DFT results

Task: estimate the GGA-PBEsol result for the (11-20) surface of CdZnSeTe [P3m1] (8.5 Å film).
Answer: surface formation energy 0.15 J m⁻²

Task: estimate the DFT-LDA result for arsenic-site magnesium (next to 6 Te) in As₂Te₃ [C2/m] (1-in-12 replacement) (remark: doubtful).
Answer: calculated widest band gap in the vicinity of the Fermi level 0.303 eV
In the lab, undoped As2Te3 (C2/m) shows a band gap of 1.0 eV (298 K).

Q: What does MACE-MPA-0 (machine-learned potential) give for Be₂ZnCdO₄ [Pm]?
A: The volume per atom is 10.2 Å³/atom.

Q: What does GGA-PBE give for a (112̄0) slab of FeNi [P6̄m2] (d_slab = 5.0 Å)?
A: The electron work function is 4.26 eV.

Task: estimate the mBJ result for oxygen-site nitrogen in ScGaO₃ [R3c] (16.7% N-doped).
Answer: net spin magnetic moment per cell 1 μB and highest spin moment of any atom 0.592 μB

Q: What does GGA-PBEsol give for a (110) slab of FeCoO₂ [P4/mmm] (d_slab = 4.2 Å) (remark: not the ground state)?
A: The surface formation energy is 0.58 J m⁻².

Task: estimate the r²SCAN result for aluminum-site germanium in RbKAl₂F₈ [Cmmm] (1-in-4 replacement) (remark: doubtful: it includes the strain energy of another functional's geometry).
Answer: energy of substitution 7.54 eV

Q: What does GGA-PBE give for sulfur-site chlorine (site 1 of 3) in a sheet of Pt₄SeS₇ (1-in-21 replacement) (remark: doubtful: the moment doesn't fit the electron count, so bands are partly filled on this k-mesh)?
A: The net spin magnetic moment per cell is 0.504 μB and the highest spin moment of any atom is 0.051 μB.

Task: estimate the HSE06@PBE result for a (010) slab of Ca₂PbO₄ [Pbam] (d_slab = 4.9 Å).
Answer: calculated Eg^dir 3.214 eV

Q: What does GGA-PBEsol give for a thin (101̄0)-oriented layer of LiCl (~14 Å thick, outermost Cl replaced by I)?
A: The electron affinity is 2.33 eV.

Task: estimate the HSE03 result for a neutral zinc-on-magnesium antisite defect (site 4 of 4) in Mg₇ZnO₈ [Cmmm] (simulation box of 64 atoms).
Answer: calculated widest band gap in the vicinity of the Fermi level 5.258 eV and calculated highest occupied to lowest unoccupied eigenvalue gap 5.258 eV

Task: estimate the GGA-PBE result for LiNCO [Cm].
Answer: static εr 10.0

Q: What does GGA-PBE give for TiGeO₄ [Pnc2]?
A: The mixing enthalpy with respect to Pbcn GeO₂ and Pbcn TiO₂ is 8.473 meV/atom.

Q: What does GGA-PBEsol give for Li₃Mg₃Hg₂ [P6̄m2]?
A: The unit-cell parameter a is 6.044 Å and the c-axis lattice parameter is 4.813 Å.

Task: estimate the GGA-PBEsol result for Al₈As₇Sb [C2].
Answer: unit-cell parameter a 12.82 Å, b-axis lattice constant 5.734 Å and c-axis lattice parameter 11.47 Å

Q: What does PET-MAD-S 1.6+D3(BJ) (machine-learned potential) give for a 2D slab of Bi₄S₃Te₃ [C2/m] (1-layer slab)?
A: The cleavage energy Ecl is 0.32 J m⁻².

Q: What does r²SCAN give for Si substituting for In (site 2 of 2) in Sc2In2Al3N7 [R3m] (25% Si)?
A: The calculated highest occupied to lowest unoccupied eigenvalue gap is 0.000 eV.

Q: What does GGA-PBEsol give for a (101̄0) slab of 4H-ZnSe (d_slab = 3.5 Å)?
A: The surface formation energy is 0.33 J m⁻².
Experimentally, ZnSe (F-43m) has a surface energy of 0.6 J/m² ((110) face, fracture energy, fracture experiments).

Q: What does optB88-vdW give for the (110) surface of MoGeSi [I4mm] (4.6 Å film)?
A: The D(E) averaged from about 0.2 eV below to about 0.2 eV above EF is 0.710 states/eV per atom.

Q: What does PBE+D3(BJ)+SOC give for a (101̄0) slab of WZ AlAs (d_slab = 7.0 Å)?
A: The ionization energy is 5.37 eV.
As measured, AlAs (F-43m) has an ionisation energy of 6 eV.

Task: estimate the PBE+D3(BJ) result for a neutral Br-on-Pb antisite (next to 3 Br and 3 I) in Pb2BrI3 [P3m1] (24-atom cell) (remark: doubtful: the moment doesn't fit the electron count, so bands are partly filled on this k-mesh).
Answer: net spin magnetic moment per cell 0.858 μB and highest spin moment of any atom 0.181 μB

Task: estimate the HSE result for a (112̄0) slab of YScInN₃ [P3m1] (d_slab = 8.4 Å).
Answer: calculated electronic band gap 1.55 eV

Q: What does GGA-PBEsol give for a (112̄0) slab of InGa₃C₃ [P6̄m2] (d_slab = 6.9 Å)?
A: The calculated electronic band gap is 0.00 eV.

Task: estimate the optB88-vdW result for a (110) slab of W₄Mo [C2/m] (d_slab = 4.2 Å) (remark: doubtful: it includes the strain energy of another functional's geometry).
Answer: surface formation energy 3.48 J m⁻²

Task: estimate the r²SCAN result for hafnium-site sodium in HfTiN₂ [P4/mmm] (1-in-8 replacement).
Answer: unit-cell parameter a 3.109 Å, c-axis lattice parameter 4.390 Å, mean dopant-site bond length (CN = 6) 2.238 Å and volumetric strain based on volume per atom -0.272 %

Q: What does DFT-LDA give for Li3N [P6/mmm]?
A: The calculated electronic band gap is 1.13 eV.
Measurements on it find a band gap of 2.2 eV (300 K).

Q: What does GGA-PBE give for a (112̄0) slab of YNaOS [P3m1] (d_slab = 6.4 Å)?
A: The calculated Eg^dir is 2.770 eV.

Q: What does GGA-PBEsol give for a 2D slab of Si₃H?
A: The unit-cell parameter a is 3.841 Å and the thickness between the outermost atoms is 10.07 Å.

Q: What does GGA-PBE give for a (112̄0) slab of ZrNbN₂ [P6̄m2] (d_slab = 6.1 Å)?
A: The electron work function is 3.74 eV.

Q: What does r²SCAN+rVV10 give for a (100) slab of KLaTiO₄ [P4/nmm] (d_slab = 5.7 Å)?
A: The ionization energy is 4.46 eV.

Task: estimate the SevenNet-l3i5 (machine-learned potential) result for a (110) slab of IrCuAl₂ [Cmme] (d_slab = 4.3 Å).
Answer: surface formation energy 1.37 J m⁻²

Q: What does SevenNet-l3i5 (machine-learned potential) give for a neutral sulfur vacancy defect (site 3 of 3) in WVS₃Se [P3m1] (24-atom cell, μi = μi(pure element)) (remark: doubtful: it includes the strain energy of another functional's geometry)?
A: The defect formation energy is 1.76 eV.